Within r²SCAN, trigonal RuIr₃Ni₂Si₃ (P3m1, #156) is found to have a density of states within about 0.2 eV of the Fermi level of 0.647 states/eV per atom.
CsLuMn2O6 (P-6m2) (at 6 GPa) was studied in GGA-PBE, where its density of states within about 0.2 eV of the Fermi level equals 0.255 states/eV per atom, its spin polarisation near the Fermi level equals 36.28 % and its largest spin moment on one atom equals 2.562 μB.